SrCrTeO6 [P312] by r2SCAN meta-GGA (remark: the magnetic order is undecided) -> magnetic moment 0.22 Bohr magnetons per atom